Within PBEsol, rhombohedral TaMoN [R3m] is found to have an elastic Debye temperature of 369.0 K.

monoclinic Ag4ZnIn2 (100) [C2/m] (thickness t = 5.8 Å) was studied in PBEsol, where its work function equals 4.22 eV.

N substituting for C (site 1 of 2) in Ti5C4O [R-3m] (1 in 16) was studied in PBEsol, where its substitution energy equals -1.84 eV.

Within r2SCAN, a neutral Br monovacancy in tetragonal Zn2PBr [I-42d] (32-atom host supercell) (remark: doubtful) is found to have a net spin moment of the cell of 0.111 μB and a largest spin moment on one atom of 0.003 μB.

tetragonal Sc2Pt11AuIn2 [I4/mmm] was studied in PET-OMAD-S (machine-learned potential), where its volume equals 15.8 Å³ per atom.

Within TPSS, a neutral Hf monovacancy in trigonal HfMoN [P3m1] (27-atom host supercell) is found to have a density of states within about 0.4 eV of the Fermi level of 0.479 states/eV per atom.

tetragonal Ti6C2O [P4_2/mnm] was studied in r2SCAN, where its energy of formation equals -1.22 eV per atom.

The (110) surface of V4MoPt5 [P4/mmm] (3.8 Å film) was studied in PBEsol, where its work function equals 4.76 eV.

A neutral Sb-on-Se antisite (site 1 of 4) in a sheet of InSb5Se4Te5 (30-atom cell) was studied in MS1 (remark: doubtful), where its work function equals 4.92 eV.

Au substituting for Mg (4-fold site) in Mg9Si5 [P63/m] (1 in 18) was studied in AM05 (remark: doubtful: it includes the strain energy of another functional's geometry), where its substitution energy equals -0.29 eV.

Within HSE06, rhombohedral CsPrS2 (11-20) [R-3m] (thickness t = 4.2 Å) is found to have a largest spin moment on one atom of 1.908 μB.

Within r2SCAN, tetragonal Nb5Ga3 (101) [I4/mcm] (thickness t = 6.8 Å) is found to have a work function of 3.87 eV.

A Zr-for-vanadium substitution (12-fold site) in tetragonal V5Se4 [I4/m] (substitution level 1/15) was studied in PBEsol, where its density of states within about 0.4 eV of the Fermi level equals 0.725 states/eV per atom.

monoclinic Na2AlBS4 [C2] was studied in PBEsol, where its median energy of the optical transitions equals 6.405 eV.

Within PBEsol+SOC, a neutral O interstitial in Ag5InF8 [I-4] (28-atom cell) is found to have a net spin moment of the cell of 2.028 μB, a largest spin moment on one atom of 0.659 μB and a largest orbital moment on one atom, in size of 0.065 μB.

Within r2SCAN+rVV10, Rh2Ni [Pmmn] is found to have a volume of 12.7 Å³ per atom.

Within PBEsol, rhombohedral Co3Ga4 (0001) [R-3m] (thickness t = 6.4 Å) is found to have a surface energy of 1.58 J/m².

Within PBEsol, trigonal Ba3FeSb2O6 (10-10) [P-3m1] (thickness t = 15.0 Å) (remark: not the ground state) is found to have a density of states within about 0.2 eV of the Fermi level of 0.398 states/eV per atom, a spin polarisation near the Fermi level of -54.33 % and a largest spin moment on one atom of 3.461 μB.

Within HISS, monoclinic Ba2CN2I2 (010) [C2/m] (thickness t = 11.9 Å) (remark: doubtful: the cells may differ in a second way, such as a distortion that only some of them made, so their differences needn't come from the stated change) is found to have a calculated smallest direct gap of 4.608 eV.

A Ge-for-Sb substitution (site 1 of 2) in orthorhombic In6NPSb4 [Pmm2] (substitution level 1/8) was studied in PBEsol, where its substitution energy equals 0.53 eV.

A neutral Hf-on-Ru antisite (next to 6 Hf, 6 Ru and 2 Ta) in orthorhombic Hf5TaRu6 [Immm] (24-atom simulation cell, with respect to the elemental phases) was studied in SCAN+rVV10 (remark: doubtful: it includes the strain energy of another functional's geometry), where its defect formation energy equals 2.31 eV.

A Zn-for-Al substitution (next to 6 Al and 8 Cu) in tetragonal CoCu3Al4 [P4/mmm] (substitution level 1/16) was studied in PBEsol+DMFT, where its largest lasting moment of a d shell in the paramagnet equals 0.283 μB and its largest instantaneous moment of a d shell equals 1.320 μB.

Within PBEsol, a Sn-for-Nb substitution in orthorhombic La3NbO7 [C222_1] (substitution level 1/4) (remark: doubtful) is found to have a net spin moment of the cell of 0.243 μB and a largest spin moment on one atom of 0.030 μB.

A (001)-oriented film of Ti3SiC (~12 Å thick, indexed on the ordered crystal's axes, outermost Ti replaced by Ta) was studied in r2SCAN, where its density of states within about 0.2 eV of the Fermi level equals 0.562 states/eV per atom.